Computed values

DFT (PBEsol) gives the fcc Cu Σ13 (431)[-111] symmetric tilt grain boundary containing S (area per solute atom of 0.98 nm²) (remark: the same calculation in r2SCAN missed its lab check) a segregation energy from a substitutional site in bulk Cu (negative if bound) (most stable site) of -1.01 eV.